First-principles data

| Compound | Space group | System | Functional | Remark | Principal ¹⁰¹Ru hyperfine coupling constant of smallest magnitude [MHz] | A(¹⁰¹Ru) principal component of intermediate magnitude [MHz] | ¹⁰¹Ru A-tensor eigenvalue with the largest absolute value [MHz] | Core-polarization part of the isotropic ¹⁰¹Ru hyperfine coupling [MHz] |
|---|---|---|---|---|---|---|---|---|
| monoclinic HfO2 | P21/c | interstitial Ru, charge -1, spin 1/2, about C1 symmetry, nucleus: Ru with 4 O at 2.04 to 2.28 Å and 5 Hf at 2.59 to 2.76 Å, part of the defect and with the most spin | HSE06 | transition-metal guests' couplings missed their lab check; this charge is never the stable one; the orbital term is left out, and may be large | -86.0 | -108 | -168 | 17.9 |